Simulation summary

## tetragonal Hg3SeTe2 in I-4m2, -2.25% axial strain in the [100] direction
HISS+SOC results
strain energy: 2.767 meV atom⁻¹
longitudinal stress in uniaxial tension (+) or compression (−): -1.185 GPa